| Formula | Symmetry | Case | Functional | Result |
|---|---|---|---|---|
| Ag2SnTeS2 | Imm2 | electrons | HSE06 + SOC | Seebeck coefficient at 600 K (doping 1e+18 per cm³) -344 μV/K; Seebeck coefficient at 600 K (doping 1e+19 per cm³) -166 μV/K; Seebeck coefficient at 600 K (doping 1e+20 per cm³) -87 μV/K |
| potassium trivanadate (KV3O8) | P2_1/m, No. 11 | CB electrons | HSE06 + SOC | Seebeck coefficient at 600 K (doping 1e+18 per cm³) -706 μV/K; Seebeck coefficient at 600 K (doping 1e+19 per cm³) -507 μV/K; Seebeck coefficient at 600 K (doping 1e+20 per cm³) -309 μV/K; Seebeck coefficient at 600 K (doping 1e+21 per cm³) -113 μV/K |